Calculated properties

Mg2Y2Cu2As3P (Cm) by DFT-r2SCAN -> average nearest-neighbor distance around P (CN = 7) 2.737 Å, average nearest-neighbor distance around As (CN = 7) 2.698 Å